Calculated properties

compound; symmetry; system; theory; remark; result
α-cristobalite SiO2(101) surface with 4.9 single silanol groups per nm²; -; band of the S-H stretch of SH bonded to Hf (one mode per cell) at the reacting site after the step O-Hf(OMe)3* + H2S → O-Hf(OMe)2(SH)* + MeOH (earlier: Hf(OMe)4 monomer binds at O-H and loses OMe as MeOH), lateral cell size 1.6 nm²; r²SCAN+rVV10; the product may have lower forms; "mean length of the stretching bonds 1.341 Å; Cartesian force constant between the bond's two atoms (along the bond) 25.6 eV/Å²"
one Y atom on free-standing monolayer 1H-MoTe2 with one Mo vacancy; -; -; RPBE on r²SCAN+rVV10 geometries; the same calculation in r2SCAN+rVV10 missed its lab check; "binding energy (at its deepest site, against the free atom, positive if bound) 7.72 eV; energy relative to the free atom (at the transition state for passing through) -3.27 eV; energy relative to an adatom on the pristine sheet (at its deepest site) -6.41 eV; energy relative to an adatom on the pristine sheet (at the transition state for passing through) -1.95 eV"
F on O's site in amorphous In-Ga-Zn oxide (In:Ga:Zn = 2:3:1); -; -; HSE06; "a learned potential made the glass; not checked against measurements; some of the neutral vacancies are shallow in r2SCAN, and may ionise in a larger cell"; standard deviation over sites of the Fermi level, counted upwards from the conduction band minimum, at which the ion takes two electrons and parts into a neutral O vacancy and a distant ion (charge +1) 0.28 eV
Ta4N5; I4/m; Ni on N's site, the lowest of the inequivalent sites; r²SCAN; -; "Bader charge of Ni -0.30 e; magnetic moment of Ni 0 μB; relaxation volume 2.5 Å³; shortest Ni-N distance 2.31 Å; shortest Ni-Ta distance 2.52 Å"
the second transition state in the aqueous oxidation of the Si-Si bond of Si(OH)3-SiH(SiH3)2 (a cluster model of silicon) by HO2⁻; -; "3 further explicit waters, etchant at 1 mol/L, multistep oxidation; at this point: Si-O forms, Si-Si breaks, O-O breaks and H transfer"; B3LYP-D4/C-PCM; -; "Si-Si distance (bond to the leaving group) 2.526 Å; magnitude of the imaginary frequency 414 cm-1"
a free-standing (101) film of 5 cation layers cut from tetragonal (P42/nmc) ZrO2; -; indexed on a 3.6 × 3.6 × 5.2 Å cell, with 4 × (O replaced by NH) on each face per 45 Å² cell; r²SCAN+rVV10; not checked against measurements; "polar displacement of the cations relative to the anions in the film's middle (in-plane magnitude) 0.061 Å; polar displacement of the cations relative to the anions in the film's middle (out-of-plane magnitude) 0.004 Å"
gas-phase dissociation Cr(CO)4(NMe3)⁺ → Cr(CO)4⁺ + NMe3; -; -; ωB97M-V//ωB97X-D3(BJ); "not checked against measurements; far from the other functionals; the double hybrid and the other functionals disagree; a ground state's spin is unsure"; dissociation energy at 0 K 1.36 eV
Mg-substituted rutile TiO2 (8-f.u. supercell, 1 Mg_Ti, 1 oxygen vacancy); -; (110) layer lattice-matched by strain to RuO2, lowest in energy of the arrangements tried, space group P1, parent rutile cell axes with a ≤ b; r²SCAN+rVV10; "not checked against measurements; for one orientation of the dopants; the film keeps a shear from its dopants' order"; "lattice constant a 4.503 Å; lattice constant b 4.507 Å; lattice constant c 3.106 Å"
activated complex of the gas-phase reaction in which Si2Cl6 silylates TaBr5 to yield Ta(SiCl3)Br4 and SiBrCl3; -; on the S = 0 spin surface; ωB97X-D3(BJ); -; "Si-Br distance (forming bond) 2.28 Å; Si-Br Mayer bond order (forming bond) 0.96"
aqueous conversion of [CdBr(H2O)5]⁺ (octahedral, singlet) to [CdBr(H2O)6]⁺ (pentagonal bipyramidal, singlet); -; stoichiometry completed with H₂O(l); ωB97M-V/SMD//B3LYP-D4 with 12 explicit outer waters and a learned potential's vibrations; "not checked against measurements; unsure by about 10 kJ/mol"; standard Gibbs energy change at 25 °C 26.0 kJ/mol
HfZrO4; Pc; (F_O–Y_Hf) defect complex, polar orthorhombic phase, Hf and Zr in alternate (001) planes, charge -1, spin 1/2, on the O site with 1 Hf and 2 Zr at a mean 2.11 Å, about C1 symmetry, nucleus: F with 2 Zr at 2.18 to 2.23 Å and 1 Y at 2.32 Å, part of the defect, 2.18 Å from the atom with the most spin; PBEsol on HSE06 geometries; "this charge is never the stable one; in a test radical the isotropic part was over 25% off the all-electron value"; "isotropic ¹⁹F hyperfine coupling a -0.28 MHz; axial ¹⁹F hyperfine coupling b (A∥ = a + 2b) 6.36 MHz"
perfect crystal of fluorite CoSi2; -; tensile test along the (111) normal at 0 K with fixed in-plane lattice parameters and no shear, slip prevented by using the smallest cell, tension taken as positive; PBEsol; -; "normal stress (at 18% strain) 28.8 GPa; normal stress (at 21% strain) 31.7 GPa; normal stress (at 24% strain) 33.6 GPa; normal stress (at 25.5% strain) 33.9 GPa; normal stress (at 26.25% strain) 33.8 GPa; normal stress (at 27% strain) 33.4 GPa"